Simulation summary

According to r2SCAN, tetragonal LiZnCdGaSe4 in I-4, no. 82 has a B_0 of 48 GPa.
According to PET-MAD-S 1.6 (machine-learned potential), tetragonal BaMgAu2Ga in I-4m2, no. 119 (remark: doubtful: it relaxed to a cell whose proportions differ from the given one's by over 8%) has a B_0 of 59 GPa.